Relaxed structures from a DFT study of the gas-phase insertion Nb(CH3)3Cl2 + SiF2 → Nb(SiF2CH3)(CH3)2Cl2

They can include metastable forms and fragments. Learned potentials proposed many of the starting structures.

A free molecule (3 C, 2 Cl, 2 F, 9 H, 1 Nb and 1 Si atoms, singlet), relaxed in ωB97X-D3(BJ):
18
pbc="F F F"
Nb 0.21 1.469 -0.05
C 1.871 0.501 -0.998
H 2.691 0.41 -0.267
H 1.805 -0.445 -1.551
H 2.126 1.31 -1.716
C -1.589 1.07 1.042
H -2.261 0.225 0.842
H -2.125 2.011 0.797
H -1.356 1.07 2.12
C -0.672 -1.961 -0.604
H -0.197 -1.869 -1.592
H -1.717 -1.632 -0.693
H -0.664 -3.023 -0.311
Si 0.239 -0.968 0.676
F 1.701 -1.618 0.869
F -0.428 -1.275 2.11
Cl 1.267 2.916 1.343
Cl -0.899 1.808 -2.018

The reactants' complex (3 C, 2 Cl, 2 F, 9 H, 1 Nb and 1 Si atoms, singlet), relaxed in ωB97X-D3(BJ):
18
pbc="F F F"
Nb 0.276 -0.097 0.478
C 2.285 0.345 1.014
H 2.376 1.435 1.16
H 2.941 0.051 0.178
H 2.599 -0.176 1.93
C -1.225 1.222 1.204
H -1.45 2.031 0.493
H -2.148 0.67 1.437
H -0.817 1.657 2.135
C -0.018 -1.795 -0.751
H -0.045 -1.534 -1.818
H 0.846 -2.455 -0.549
H -0.947 -2.32 -0.479
Cl 0.661 1.311 -1.412
Cl -0.009 -1.4 2.351
F -2.211 0.053 -1.283
Si -1.862 1.05 -2.535
F -1.252 -0.048 -3.552
